## amorphous oxide with a metal composition of In:Ga:Zn = 10:1:1, O atom (of a hydroxyl; neighbours Zn at 2.13 Å (which has 5 O), In at 2.20 Å (6 O), In at 2.28 Å (5 O); H at 1.003 Å; 1.0 Å from the defect) at interstitial H (charge +1; as a hydroxyl; nearest metals Zn at 2.4 Å, In at 2.6 Å, Ga at 2.6 Å, In at 2.7 Å and In at 2.8 Å)
r2SCAN with half a core hole results
remark: such values missed their lab check; a learned potential made the glass
O K-edge onset energy relative to that of the same atom in the defect-free cell: 1.71 eV
E<sub>centroid</sub>(with defect) − E<sub>centroid</sub>(without defect) for the same atom's O K-edge absorption: 1.40 eV

## Si<sub>0.5</sub>Ge<sub>0.5</sub>(100)-(2×1), with one F on each dimer atom, etch step (*Ge)SiF3 + *Ge-F → *Ge + *Ge + SiF4(g) (SiF4 leaving, with a neighbour's F; once the site has reacted with 2 F2), one Si at the site coordinated before the step to F at 1.56, 1.59 and 1.59 Å and Ge at 2.36 Å, 1.22 nm² simulation cell
r2SCAN+rVV10 results
remark: not checked against measurements; one random arrangement of the alloy
ΔE<sub>rxn</sub> (to adsorbed products): -0.72 eV

## monoclinic GaInO<sub>4</sub>Zn (P2/m), point defect N<sub>O</sub>, Ga and Zn ordered in rows, charge -1, on the O site with 2 Ga at 1.90 Å and 2 Zn at 1.99 to 2.34 Å, atom: O with 2 Ga at 1.83 to 2.35 Å and 2 Zn at 1.93 to 2.01 Å, 2.8 Å from the defect
r2SCAN ΔSCF results
remark: such values missed their lab check
O 1s binding energy shift with respect to the corresponding site in the pristine bulk: -0.92 eV
O 1s core-level binding energy shift relative to the average over O sites in the perfect crystal: -0.84 eV
initial-state contribution to the O 1s core-level shift relative to the same site in the perfect crystal: -0.90 eV
ΔE<sub>B</sub>(O 1s) due to final-state effects (vs. the same site in the pristine host): -0.02 eV

## amorphous SiBCN with 8 at.% H (Si<sub>28</sub>B<sub>24</sub>N<sub>54</sub>C<sub>8</sub>H<sub>10</sub> model), reaction B-C + HF → B-F + H-C of one molecule with one B-C bond, one 1.59 Å B-C bond singled out for a low TS, attacked B center bearing 2 N and 1 C, outgoing C attached to 3 B and 1 Si with its other bonds 99°, 116° and 126° from the one that breaks
PBE0-D3(BJ) on r2SCAN+rVV10 geometries results
remark: the glass is a bond-switching model; this glass's gap and easiest reactions may be those of defects
theoretical gamma-point energy gap of the simulation cell before exposure to the molecule: 4.09 eV
theoretical HOMO–LUMO gap of the reactant-complex cell at Γ: 4.12 eV
theoretical Γ-point band gap of the cell at the transition state: 4.17 eV
theoretical E<sub>g</sub> (supercell, Γ, product state): 4.06 eV

## Re_6 cluster on the clean α-Al<sub>2</sub>O<sub>3</sub>(0001) surface, lowest-energy flat-lying configuration
r2SCAN+rVV10 results
remark: the flat form isn't level
shortest Re-Re bond length in the cluster: 2.22 Å
nearest-neighbour distance to surface O: 2.09 Å
overall charge state of the cluster from Bader charge analysis: -0.25 e
μ<sub>spin</sub>(cluster), Hirshfeld: 0.1 μ_B
adhesion energy from a single-point free-cluster reference at the supported geometry (positive if bound): 9.80 eV

## amorphous gallium-zinc oxide (1:1 Ga:Zn), O atom (neighbours Ga at 1.86 Å (which has 5 O), Zn at 1.93 Å (4 O), Zn at 1.95 Å (5 O); 3.22 Å from the defect) at an O vacancy (charge +2; the missing O was bonded to 1 Ga and 3 Zn; nearest metals Ga at 2.5 Å, Zn at 2.6 Å, Zn at 2.7 Å, Zn at 2.8 Å and Ga at 3.6 Å)
HSE06 on r2SCAN geometries results
remark: such values missed their lab check; a learned potential made the glass; includes a lasting rearrangement of the glass
NQCC C_Q for ¹⁷O: -2.92 MHz
quadrupolar asymmetry parameter η<sub>Q</sub>: 0.40

## P at the Se site of monolayer GeSe in its puckered, phosphorene-type phase (free-standing)
HSE06 results
remark: such values missed their lab check
(0/-1) defect level above the top of the valence band: 0.61 eV
(0/-1) defect level below the bottom of the conduction band: 1.30 eV
vacuum-referenced (0/-1) charge transition level: -4.51 eV

## isolated neutral He–Sn diatomic system, zero of energy at infinitely separated atoms, lowest electronic state obtained
scalar-relativistic Hartree-Fock results
remark: not checked against measurements
interaction energy ΔE<sub>int</sub> at 2.4 Å: 0.171 eV
interaction energy ΔE<sub>int</sub> at 2.6 Å: 0.091 eV